DFT results

Formula	Space group	Case	Theory	Remark	Result
the aqueous conversion of [MoO2(O2)(H2O)2] (roughly trigonal prismatic, singlet, ligand bound by 2 O) to [MoO(O2)(OH)2(H2O)] (octahedral, singlet, ligand bound by 2 O)	-	balanced by liquid water; ligand, in any protonation state: peroxide	PBE0-D3(BJ)/SMD//B3LYP-D4 with no outer waters	not checked against measurements	ΔG⦵ at 25 °C 2.1 kJ mol⁻¹
an adlayer of SiH on Si-terminated C49-TiSi2(021) (axes a < c < b)	-	1.36 nm² cell	rev-vdW-DF2	not checked against measurements	integral formation energy per adsorbate at 0.7 nm⁻², SiH₄(g)/H₂(g) references -0.66 eV; integral formation energy per adsorbate at 2.2 nm⁻², SiH₄(g)/H₂(g) references -0.65 eV; integral formation energy per adsorbate at 3.7 nm⁻², SiH₄(g)/H₂(g) references -0.56 eV; integral formation energy per adsorbate at 5.9 nm⁻², SiH₄(g)/H₂(g) references -0.51 eV; integral formation energy per adsorbate at 7.4 nm⁻², SiH₄(g)/H₂(g) references -0.50 eV; integral formation energy per adsorbate at 9.6 nm⁻², SiH₄(g)/H₂(g) references -0.43 eV
substitutional Cl at the O site in amorphous InGaZnO₄ quenched at 3 K/ps	-	O site, original bond lengths Zn–O 2.02 Å, In–O 2.07 Å, Zn–O 2.10 Å, In–O 2.12 Å, E_F at the CBM, referenced to ½Cl₂ and ½O₂	hybrid DFT (HSE06)	a learned potential made the glass; not checked against measurements; one site in one model; includes a lasting rearrangement of the glass	E_form, charge state +1 1.70 eV
the reaction Ir(C2H4)2(Cp)* + O* → Ir(cyclo[CCHCHCHCH])(C2H4)2* + OH* on Ir(111)	-	-	rev-vdW-DF2	this method puts whole depositions too far uphill	reaction energy with each species adsorbed separately -2.45 eV
saddle-point configuration for an inward H hop at the Si-terminated IrSi(011) surface	-	axes b < a < c, 1.3 H atoms/nm², between its most stable site on the surface and that up to 2.15 Å deep	rev-vdW-DF2	-	maximum relaxation distance of any host atom 0.63 Å; elastic strain energy stored in the host lattice 0.72 eV
(001)-oriented polar orthorhombic Hf₀.₅Zr₀.₅O₂ film (space group Pca2_1) between two short-circuited RhAl(110) electrodes	-	8 cation layers thick, ordered alloy, CsCl-type RhAl strained to match the film, abrupt interfaces, single domain, polarization relative to cubic fluorite	r²SCAN+rVV10	not checked against measurements	second in-plane principal strain ε_2 of the electrode lattice-matched to the film (tension positive) 1.8 %; first principal strain ε_1 of the electrode lattice-matched to the film (tension positive) 3.6 %
2H-MoS₂	P6₃/mmc	Fe interstitial defect	r²SCAN+rVV10 with HSE06 band edges	a lower state may be missing; less sure for a partly filled d or f shell; a charge may not be stable	(2+/+) defect level above the top of the valence band 0.12 eV; (2+/+) defect level below the bottom of the conduction band 1.36 eV; (0/−) defect level above the top of the valence band 1.29 eV; (0/−) defect level below the bottom of the conduction band 0.19 eV; (−/2−) defect level above the top of the valence band 1.38 eV; (−/2−) defect level below the bottom of the conduction band 0.09 eV
non-crystalline In–Ga–Zn oxide with [In]:[Ga]:[Zn] = 5:1:3	-	Zn atom (neighbours O at 1.94, 2.00, 2.02 and 2.21 Å; H at 1.69 Å; nearest metal In at 2.91 Å; 1.69 Å from the defect) at interstitial H (charge 0; as H on metal; nearest metals Zn at 1.7 Å, In at 2.2 Å, Zn at 2.6 Å, Ga at 3.0 Å and Ga at 3.2 Å)	DFT (r2SCAN)	a learned potential made the glass; the structure isn't a minimum in HSE06; this form is never the stable one in HSE06	s-orbital spin population in the atom's PAW sphere -0.010 electrons; spin-up minus spin-down p occupancy of the atom's PAW sphere 0.007 electrons; d-orbital spin population in the atom's PAW sphere 0.082 electrons